DFT results

crystal, symmetry, case, functional, result
rhombohedral SnBiSbSe4, "R3m, no. 160", -2% strain applied along the [0001] axis, DFT (PBEsol), average DOS within approximately ±0.2 eV of the Fermi level 0.296 states/eV per atom; energy relative to the unstrained structure 1.073 meV per atom; axial stress under uniaxial loading (tensile positive) -0.619 GPa
InGa2AlAs4, Cm, -, DFT (PBEsol), average volume per atom 24.1 Å³ per atom